Simulation summary

[PBEsol on HSE06 geometries] aluminum nitride (AlN), silicon–zirconium defect pair (SiAl–ZrAl), charge state 0, total spin 1, approximate point group C1: net spin on all the Al atoms = 0.50 electrons, net spin on all the N atoms = 0.53 electrons, net spin on all the Si atoms = 0.03 electrons, net spin on all the Zr atoms = 0.94 electrons
[HSE] alpha-Al₂O₃ (R-3c), lanthanum–zirconium defect pair (LaAl–ZrAl), charge state -1, total spin 1, approximate point group C1: net spin on all the Al atoms = 0.06 electrons, net spin on all the La atoms = 0.29 electrons, net spin on all the O atoms = 0.54 electrons, net spin on all the Zr atoms = 1.11 electrons
[DD-PBE0 on HSE06 geometries] monoclinic ZrO2 (P21/c), Al on Zr's site next to a vacancy of O, charge 0, spin 1/2, on the O site with 3 Zr at a mean 2.09 Å, about C1 symmetry: net spin on all the Al atoms = 0.05 electrons, net spin on all the O atoms = 0.32 electrons, net spin on all the Zr atoms = 0.64 electrons
[PBEsol on HSE06 geometries] ordered Hf₀.₅Zr₀.₅O₂ (Pc), aluminum–nitrogen defect pair (AlZr–NO), ferroelectric orthorhombic phase with alternating (001) planes of Hf and Zr, q = +1, S = 1/2, at the O site neighboring 1 Hf and 2 Zr at 2.11 Å on average, near-C1 symmetry: net spin on all the Al atoms = 0.00 electrons, net spin on all the Hf atoms = 0.01 electrons, net spin on all the N atoms = 0.75 electrons, net spin on all the O atoms = 0.23 electrons, net spin on all the Zr atoms = 0.01 electrons
[PBEsol on HSE06 geometries] cubic Y2O3 (Ia-3), Al on Y's site next to a vacancy of O, charge -1, spin 1/2, on the Y site with 6 O at a mean 2.28 Å, about C1 symmetry: net spin on all the Al atoms = 0.12 electrons, net spin on all the O atoms = 0.28 electrons, net spin on all the Y atoms = 0.60 electrons
[r²SCAN on HSE06 geometries] zircon-type HfSiO₄, aluminum–fluorine defect pair (AlSi–FO), net charge -1, electron spin 1/2, roughly Cs local symmetry (remark: this charge is never the stable one): net spin on all the Al atoms = 0.00 electrons, net spin on all the F atoms = 0.04 electrons, net spin on all the Hf atoms = 0.72 electrons, net spin on all the O atoms = 0.21 electrons, net spin on all the Si atoms = 0.03 electrons